Calculated properties

At the rVV10 level, PdO2 (P-3m1) (remark: doubtful: it relaxed to a cell whose proportions differ from the given one's by over 8%) shows a lowest q = 0 optical phonon frequency ν_opt (minus sign if imaginary) of 460.1 cm⁻¹.
According to DFT (PBEsol), Pt5PdSi3 (No. 38) has a lowest q = 0 optical phonon frequency ν_opt (minus sign if imaginary) of 44.22 cm⁻¹.
At the HSE06 hybrid DFT level, HfRu2Si2 (No. 139) shows a lowest q = 0 optical phonon frequency ν_opt (minus sign if imaginary) of 96.01 cm⁻¹.
According to HSE06 hybrid DFT, YInO3 (Pnma) (+3% biaxial strain in the (001) plane, other dimensions held) has a lowest q = 0 optical phonon frequency ν_opt (minus sign if imaginary) of 75.97 cm⁻¹.
At the MACE-MPA-0 (machine-learned potential) level, Rb2TaCl3F (Immm) (remark: doubtful: it relaxed to a cell whose proportions differ from the given one's by over 8%) shows a lowest q = 0 optical phonon frequency ν_opt (minus sign if imaginary) of 33.34 cm⁻¹.
At the HSE06 hybrid DFT level, HgZn3SeTe3 (No. 25) (applied [100]–[010] shear of +2.25%) shows a lowest q = 0 optical phonon frequency ν_opt (minus sign if imaginary) of 30.76 cm⁻¹.
According to rVV10, MgSbO2F (No. 11) (+1% axial strain in the [001] direction) has a lowest q = 0 optical phonon frequency ν_opt (minus sign if imaginary) of 88.72 cm⁻¹.
At the r2SCAN meta-GGA level, CoPdP (No. 129) shows a lowest q = 0 optical phonon frequency ν_opt (minus sign if imaginary) of 64.29 cm⁻¹.
At the DFT (PBEsol) level, TiNb2Co (No. 44) (fixed TiMo2Co cell) shows a lowest q = 0 optical phonon frequency ν_opt (minus sign if imaginary) of 127.2 cm⁻¹.
At the r2SCAN meta-GGA level, CdBe4S4Se (I-4m2) shows a lowest q = 0 optical phonon frequency ν_opt (minus sign if imaginary) of 62.83 cm⁻¹, a ⟨ε_∞⟩ of 5.263, a mean long-wavelength refractive index of 2.294 and a signed birefringence (n_ε − n_ω) of 0.054.
At the SevenNet-l3i5 (machine-learned potential) level, V4GaGe (No. 123) (biaxially strained by -1% in the (001) plane) shows a lowest q = 0 optical phonon frequency ν_opt (minus sign if imaginary) of 109.5 cm⁻¹.
At the HSE06+D3 level, GaCl (C2/m) (+1.2% shear strain between [100] and [010]) shows a lowest q = 0 optical phonon frequency ν_opt (minus sign if imaginary) of 71.34 cm⁻¹.